Calculated properties

DFT-r2SCAN gives In1 Na3 O8 V2 [C2/m, no. 12] a mean Bader charge on sodium atoms of 0.89 e, a mean Bader charge on indium atoms of 2.05 e, a mean Bader charge on vanadium atoms of 2.24 e and a mean Bader charge on oxygen atoms of -1.15 e.

DFT-r2SCAN predicts that MgRh5Al4 [P4/mmm] has a mean Bader charge on magnesium atoms of 1.59 e, a mean Bader charge on rhodium atoms of -1.98 e and a mean Bader charge on aluminum atoms of 2.08 e.

DFT-r2SCAN gives ordered AgTe₀.₂Se₀.₈ [P1̄, no. 2] a mean Bader charge on silver atoms of 0.29 e, a mean Bader charge on tellurium atoms of 0.62 e and a mean Bader charge on selenium atoms of -0.52 e.

r2SCAN+rVV10 gives Cl3 F1 Pb2 [C2/m, no. 12] a mean Bader charge on lead atoms of 1.40 e, a mean Bader charge on chlorine atoms of -0.66 e and a mean Bader charge on fluorine atoms of -0.82 e.

DFT-r2SCAN gives Mn2 Te3 [P6₃/mcm, no. 193] a mean Bader charge on manganese atoms of 0.92 e and a mean Bader charge on tellurium atoms of -0.62 e.

DFT-r2SCAN predicts that Ag1 Au1 F6 Pt1 [P3̄1c, no. 163] has a mean Bader charge on silver atoms of 0.84 e, a mean Bader charge on platinum atoms of 1.96 e, a mean Bader charge on gold atoms of 0.82 e and a mean Bader charge on fluorine atoms of -0.60 e.

DFT-r2SCAN gives Al1 Ru1 Ti6 [C2/m, no. 12] a mean Bader charge on titanium atoms of 0.52 e, a mean Bader charge on ruthenium atoms of -2.79 e and a mean Bader charge on aluminum atoms of -0.35 e.

DFT-r2SCAN gives Au8 Cu4 Sr1 [I4/mmm, no. 139] a mean Bader charge on strontium atoms of 1.46 e, a mean Bader charge on copper atoms of 0.29 e and a mean Bader charge on gold atoms of -0.33 e.